At the MS1 level, orthorhombic Nb2MoIrO8 (space group Imm2, No. 44) shows a largest local magnetic moment (spin contribution) of 0.786 μ_B.
According to DFT (PBEsol), tetragonal CsBe4Bi3 (space group P4/mmm, No. 123) has a heat of formation of 0.3 eV atom⁻¹.
According to r2SCAN meta-GGA, trigonal TaMoCo4 (space group P-3m1, No. 164) (remark: doubtful: two programs disagree under PBEsol) has a mean density of states in a window of roughly ±0.4 eV centred on EF of 1.140 states/eV per atom and a largest local magnetic moment (spin contribution) of 1.857 μ_B.
At the DFT (PBEsol) level, MnFe3Co2Pd4 (space group Pmm2) (remark: doubtful) shows a mean density of states in a window of roughly ±0.2 eV centred on EF of 1.077 states/eV per atom, a near-EF spin polarization of -49.67 % and a largest local magnetic moment (spin contribution) of 2.955 μ_B.
According to DFT (PBEsol), tetragonal ScMnPb (space group P4/nmm, No. 129) has a longitudinal wave speed cL in a polycrystal of 3.915 km s⁻¹, an aggregate shear-wave velocity VS of 2.031 km s⁻¹ and a θD from the mean sound velocity of 250.7 K.
At the DFT-LDA level, rhombohedral Cu2Cr3TaS8 (space group R-3m, No. 166) (parallel spins) shows a mean density of states in a window of roughly ±0.4 eV centred on EF of 0.391 states/eV per atom, a near-EF spin polarization of 13.63 % and a largest local magnetic moment (spin contribution) of 2.355 μ_B.
According to DFT-LDA, a 2D sheet of GeBiSbTe4 (+2.4% in-plane biaxial strain) (remark: doubtful) has an ionisation energy of 5.5 eV.
At the DFT-LDA level, rhombohedral Cs3Hg3P2 (space group R-3m, No. 166) shows a mean density of states in a window of roughly ±0.2 eV centred on EF of 0.842 states/eV per atom.